Within HSE06 on r2SCAN geometries, an O atom (bonded to 2 Ga and 1 Zn; 3.92 Å from the defect) at interstitial H (charge +1; as a hydroxyl; nearest metals Ga at 2.3 Å, Zn at 2.5 Å, Zn at 2.5 Å, In at 2.6 Å and Zn at 2.7 Å) in InGaZnO$_4$ in the amorphous state (remark: such values missed their lab check; a learned potential made the glass) is found to have a C_Q (e²qQ/h) of ¹⁷O of 6.12 MHz.